Calculated properties

LiZnSBr [P3m1] was studied in PET-OMat-S (machine-learned potential), where its bulk modulus equals 40 GPa.
Co4Mn3Fe [Im-3m] was studied in GGA-PBEsol, where its bulk modulus equals 223 GPa.
Within GGA-PBEsol, FeCoSi4 [I422] is found to have a bulk modulus of 198 GPa.
Within PET-OMat-S (machine-learned potential), Sc3In3AlGaN8 [P2/m] is found to have a bulk modulus of 179 GPa.